Benchmark for Nd3MnGaS7 (P63)

Lattice constant c: calculated: DFT-PBE 6.157 Å | experiment: 6.07 Å
Lattice constant a: calculated: DFT-PBE 10.02 Å | experiment: 9.91 Å